{"compound": "MoSbS4", "space_group": "P-1", "system": "no spin", "method": "r2SCAN+rVV10", "formation energy from the elements [eV atom⁻¹]": -0.58}
{"compound": "Ta3Te", "space_group": "C2/m", "method": "r2SCAN", "formation energy from the elements [eV atom⁻¹]": -0.15}